Computed values

When the (11-20) surface of BaAuZnIn [R3m] (9.1 Å film) is calculated with DFT-LDA, the workfunction is 2.8 eV.

We ran HSE03 on the (101) surface of LaCoSb2 [P4/nmm] (11.9 Å film) (remark: doubtful) and found that its workfunction is 4.2 eV.

When ordered MgAl$_{0.5}$Ga$_{1.5}$S$_2$Se$_2$ [P1] is calculated with DFT (PBEsol), the conduction-band effective mass is 0.22 mₑ.

When the (100) surface of LaPtAlSi2 [I4mm] (13.0 Å film) is calculated with BEEF-vdW, the density of electronic states g(E) within roughly 0.2 eV on either side of the Fermi level is 0.323 states/eV per atom.